Calculated properties

Q: What does DFT-PBE give for IrFeReTi (space group P4mm, No. 99) (using the TiReFeCo cell parameters)?
A: The net magnetization is 0.42 μ_B/atom.

Q: What does DFT-PBE give for Mn₆TiGe₆ (space group P6/mmm, No. 191)?
A: The net magnetization is 0.94 μ_B/atom.

Q: What does WC give for TaFeS₄ (space group P6̄m2, No. 187) (+3% biaxial strain parallel to (0001))?
A: The net magnetization is 0.26 μ_B/atom.

Task: estimate the DFT-PBE result for NiCoFeMn (space group P4mm, No. 99) (using the MnFePdNi cell parameters).
Answer: net magnetization 2.12 μ_B/atom
Measurements on unstrained NiCoFeMn (fcc, Fm-3m) find a saturation moment per atom of 0.19 μB (as-cast, not at 0 K).

Q: What does DFT-PBE give for nickel?
A: The net magnetization is 0.67 μ_B/atom.
In the lab, Ni (Fm-3m) shows a saturation moment per atom of 0.6 μB (bulk value).

Q: What does DFT (LDA) give for Ni₆PtMn (space group P4/mmm, No. 123)?
A: The net magnetization is 0.70 μ_B/atom.

Q: What does DFT (LDA) give for CoKO₂ (space group I4̄2d, No. 122)?
A: The net magnetization is 0.00 μ_B/atom.

Task: estimate the vdW-DF-cx result for a two-dimensional structure of NiCuBr₄.
Answer: net magnetization 0.46 μ_B/atom

Q: What does DFT-PBE give for Bi₂EuO₄I (space group P4/mmm, No. 123)?
A: The net magnetization is 0.75 μ_B/atom.

Task: estimate the DFT (LDA) result for Pd₃FeMn₂ (space group Cmmm, No. 65) (shear strain of +1.8% between the [100] and [001] directions).
Answer: net magnetization 1.77 μ_B/atom

Task: estimate the r2SCAN+rVV10 result for CdCl2-type cobalt chloride (+1.6% uniaxial deformation along [112̄0]).
Answer: net magnetization 1.00 μ_B/atom

Q: What does DFT (LDA) give for FeNiB2 (space group Amm2)?
A: The net magnetization is 0.11 μ_B/atom.

Q: What does DFT-PBE give for MoTiSr₂O₆ (space group I4/m, No. 87) (-3% uniaxial deformation along [100]) (remark: doubtful)?
A: The net magnetization is 0.02 μ_B/atom.

Q: What does DFT-r2SCAN give for CrAgMgF₆ (space group P321, No. 150)?
A: The net magnetization is 0.33 μ_B/atom.

Q: What does DFT-PBE give for NiPtFeMn (space group Pmmm, No. 47) (+1.5% biaxial strain parallel to (010)) (remark: not the ground state)?
A: The net magnetization is 1.40 μ_B/atom.

Task: estimate the DFT-PBEsol result for Al₂Ni₉Ge (space group P4/mmm, No. 123) (+0.75% biaxial strain parallel to (100)).
Answer: net magnetization 0.13 μ_B/atom